First-principles data

crystal  case  theory  remark  reaction energy for uptake of the ligand [eV]
α-AlF3(11-20)  reaction Al(Me2amd)* + F* + H(Me2amd)(g) → Al(Me2amd)2* + HF(g) (Me2amd = N,N'-dimethylacetamidinate) at a top Al atom (originally bonded to 5 F), periodic surface cell, 1.39 nm² in area  HSE06-D3(BJ)//r2SCAN+rVV10  not checked against measurements  -0.40